{"compound": "orthorhombic Sn3Zn2Sr3", "space_group": "Cmcm", "method": "r2SCAN", "opaque-surface solar absorptance α_sol [%]": 47, "light transmittance τv of a 10 nm layer [%]": 18, "spectral width of the hyperbolic regime [eV]": 0.00, "average interband dielectric loss factor ε″ over the 800–2500 nm band": 16}
{"compound": "Y2RhAuAl4", "space_group": "Amm2", "method": "r2SCAN", "density of states at the Fermi level [per eV per atom]": 0.38}
{"compound": "RbNbBr3Cl3", "space_group": "R3m", "method": "HSE06", "calculated VBM–CBM gap [eV]": 2.42}
{"compound": "chalcopyrite BeSiN2", "space_group": "I-42d", "method": "GW (G₀W₀@r²SCAN)", "calculated VBM–CBM gap [eV]": 5.72}
{"compound": "Zr2TiNi3PdAs4", "space_group": "Pm", "method": "r2SCAN", "Zr 4d PDOS at EF (states/eV/Zr atom)": 0.23, "Ti 3d PDOS at EF (states/eV/Ti atom)": 0.34, "Ni 3d PDOS at EF (states/eV/Ni atom)": 0.15, "Pd 4d PDOS at EF (states/eV/Pd atom)": 0.079, "As 4s PDOS at EF (states/eV/As atom)": 0.004, "As 4p PDOS at EF (states/eV/As atom)": 0.064}
{"compound": "monoclinic VZr2Te4", "space_group": "C2/m", "method": "r²SCAN+rVV10", "calculated fundamental gap including spin–orbit effects [eV]": 0.00}
{"compound": "rhombohedral TmDy3S6", "space_group": "R-3", "method": "r²SCAN+rVV10", "electron effective mass [m₀]": 1.70}
{"compound": "NaHfAsSe", "space_group": "R3m", "method": "r2SCAN", "ΔE(VB1–VB2) [eV]": 0.00}
{"compound": "orthorhombic GaMnSc", "space_group": "Imma", "method": "r2SCAN", "magnitude of the Mn quadrupole coupling constant [MHz]": 12.7, "highest-frequency Mn NQR line [MHz]": 3.42, "zz component of the Ga electric-field-gradient tensor in its principal axis system [×10²¹ V/m²]": 6.35, "(Vxx − Vyy)/Vzz at the Ga site": 0.15, "magnitude of the Ga quadrupole coupling constant [MHz]": 26.3, "highest-frequency Ga NQR line [MHz]": 13.2}
{"compound": "Sc4Rh", "space_group": "I4/m", "method": "r2SCAN", "net magnetization [μ_B/atom]": 0.00}
{"compound": "triclinic C24H32CuN4O6", "space_group": "P-1", "method": "HSE06", "largest absolute integrated magnetization in any Cu atomic sphere [μ_B]": 0.73}
{"compound": "monoclinic La6Si2AsTe3", "space_group": "C2/m", "method": "r²SCAN+rVV10", "shortest La–Si bond length [Å]": 3.02, "shortest La–As bond length [Å]": 3.08, "shortest La–Te bond length [Å]": 3.29}